r2SCAN+rVV10 gives Mg2SrBr6 (P-31m) a field gradient Vzz (Sr) of -0.92 ×10²¹ V/m², a field gradient's asymmetry (Sr) of 0.00, a quadrupole coupling size (Sr) of 6.81 MHz, a highest NQR line (Sr) of 1.13 MHz, a field gradient Vzz (Mg) of 0.02 ×10²¹ V/m² and a field gradient's asymmetry (Mg) of 0.00.